Computed values

Crystal, Symmetry, System, Method, Remark, Result
MAX-phase Mo2GaC, -, -, AM05, -, N(E) within ~0.4 eV of E_F 0.592 states/eV per atom
(100) LaAu2GaSi surface, "P4/nmm, No. 129", 10.8 Å film, r2SCAN+D3(BJ), -, N(E) within ~0.2 eV of E_F 0.451 states/eV per atom
Na3NbSe4, "I-43m, No. 217", -, AM05, doubtful: it includes the strain energy of another functional's geometry, formation energy from the elements -0.98 eV atom⁻¹
PdPt3Se8, "R-3, No. 148", -, PBEsol+DMFT, -, largest local d moment surviving at long times in the paramagnet 0.064 Bohr magnetons; maximum instantaneous local moment of a d shell 0.879 Bohr magnetons; quasiparticle mass enhancement factor m*/m_b 1.013